First-principles data

r²SCAN run on tetragonal Fe₂Ir₃Zn (P4/mmm) finished: total magnetic moment per atom = 1.03 μ_B/atom
GGA-PBEsol run on tetragonal ScFe₄P₂(001) surface (P4₂/mnm), film 5.3 angstroms in thickness finished: total magnetic moment per atom = 1.00 μ_B/atom
HSE run on tetragonal FePt₄Pd (P4/mmm) finished: total magnetic moment per atom = 0.87 μ_B/atom
HISS run on Ag2RuBr6 (R-3), sheet, 1 layer finished: total magnetic moment per atom = 0.22 μ_B/atom
r²SCAN+D3(BJ) run on CuC4N2H4Cl2 (C2/m) finished: total magnetic moment per atom = 0.08 μ_B/atom
HISS run on MnPdO4 (C2/m), sheet, 1 layer (remark: not the ground state) finished: total magnetic moment per atom = 0.50 μ_B/atom
GGA-PBEsol run on CrCo₂Ge Heusler alloy(110) surface, film 4.0 angstroms in thickness finished: total magnetic moment per atom = 0.55 μ_B/atom
r²SCAN run on corundum-type vanadium(III) oxide(112̄0) surface (R3̄c), film 4.8 angstroms in thickness finished: total magnetic moment per atom = 0.80 μ_B/atom
r²SCAN run on tetragonal Fe₂PtPdGaSi (P4mm) finished: total magnetic moment per atom = 0.82 μ_B/atom
PBEsol+SOC run on orthorhombic ErNiC₂ (Amm2) finished: total magnetic moment per atom = 0.61 μ_B/atom
mBEEF run on tetragonal Fe₂ZnAl (I4̄m2) finished: total magnetic moment per atom = 1.23 μ_B/atom
HSE run on monoclinic Fe₃Pt₄Ni₂ (C2/m) finished: total magnetic moment per atom = 1.49 μ_B/atom